## CaRhCu in Imma, #74
DFT (r2SCAN) results
N(E$_F$): 0.64 per eV per atom

## Sr$_3$Zn$_3$In in Cmcm, #63
DFT (r2SCAN) results
N(E$_F$): 0.45 per eV per atom

## SrLa$_2$Zn$_9$ in R$\bar{3}$m, #166
DFT (r2SCAN) results
N(E$_F$): 0.52 per eV per atom

## KAg$_2$IrBr$_8$ in P$\bar{1}$, #2
r2SCAN+rVV10 results
N(E$_F$): 0.45 per eV per atom

## PdAuBi$_6$ in R$\bar{3}$, #148
r2SCAN+rVV10 results
N(E$_F$): 0.43 per eV per atom

## ScHf$_5$Rh$_6$ in Cmmm, #65
DFT (r2SCAN) results
N(E$_F$): 0.84 per eV per atom

## Sc$_4$NiZn$_2$Ga in R$\bar{3}$m, #166
DFT (r2SCAN) results
N(E$_F$): 0.58 per eV per atom

## Sr2Zn3Al2 in C2/m
DFT (r2SCAN) results
N(E$_F$): 0.40 per eV per atom

## VMnRuSi in F$\bar{4}$3m, #216
DFT (r2SCAN) results
N(E$_F$): 0.16 per eV per atom

## Sc$_2$Fe$_{12}$P$_7$ in Pm, #6
DFT (r2SCAN) results
N(E$_F$): 0.47 per eV per atom

## Sr2PtGe2 in C2/m
DFT (r2SCAN) results
N(E$_F$): 0.45 per eV per atom

## Tb$_2$MgPd$_2$ in P4/mbm, #127
DFT (r2SCAN) results
N(E$_F$): 0.70 per eV per atom

## Nb7Fe6B8 in P6/m
DFT (r2SCAN) results
N(E$_F$): 0.31 per eV per atom

## La$_2$InGa$_4$Al$_3$ in P$\bar{4}$m2, #115
DFT (r2SCAN) results
N(E$_F$): 0.37 per eV per atom

## Y$_3$Cu$_2$Al$_4$ in C2/m, #12
DFT (r2SCAN) results
N(E$_F$): 0.43 per eV per atom

## BaNiCuP$_2$ in I$\bar{4}$m2, #119
DFT (r2SCAN) results
N(E$_F$): 0.59 per eV per atom

## Zr$_4$GaC$_2$S in P$\bar{6}$m2, #187
DFT (r2SCAN) results
N(E$_F$): 0.24 per eV per atom

## SrCdGa3 in I-4m2
DFT (r2SCAN) results
N(E$_F$): 0.23 per eV per atom

## Ca2NiPd3Ge4 in P-4m2
DFT (r2SCAN) results
N(E$_F$): 0.47 per eV per atom

## Ba2SrGa2Sn2 in Immm
DFT (r2SCAN) results
N(E$_F$): 0.29 per eV per atom

## Mg$_2$CoGe$_2$ in C2/m, #12
DFT (r2SCAN) results
N(E$_F$): 0.35 per eV per atom

## Y$_2$Ni$_6$SiB in R$\bar{3}$m, #166
DFT (r2SCAN) results
N(E$_F$): 0.70 per eV per atom

## Mg$_4$PdAg in P4/mmm, #123
DFT (r2SCAN) results
N(E$_F$): 0.28 per eV per atom

## Sr$_8$PtN$_4$ in R$\bar{3}$m, #166
r2SCAN+rVV10 results
N(E$_F$): 0.13 per eV per atom

## BaFePu$_2$N$_4$ in Cmcm, #63
DFT (r2SCAN) results
N(E$_F$): 0.50 per eV per atom

## Ca$_2$Ag$_6$Sn in C2/m, #12
DFT (r2SCAN) results
N(E$_F$): 0.30 per eV per atom

## ScMo$_2$Fe$_9$ in R$\bar{3}$m, #166
DFT (r2SCAN) results
N(E$_F$): 0.63 per eV per atom

## Ca$_2$MgNi$_4$As$_3$ in P$\bar{4}$m2, #115
DFT (r2SCAN) results
N(E$_F$): 0.55 per eV per atom

## ZrPt$_2$In$_7$ in I4/mmm, #139
DFT (r2SCAN) results
N(E$_F$): 0.29 per eV per atom

## HfZr$_2$Co$_4$As$_4$ in Pm, #6
DFT (r2SCAN) results
N(E$_F$): 0.37 per eV per atom

## BaMg$_2$PtAg in I4mm, #107
DFT (r2SCAN) results
N(E$_F$): 0.44 per eV per atom

## LaCu3 in Pmmn
DFT (r2SCAN) results
N(E$_F$): 0.60 per eV per atom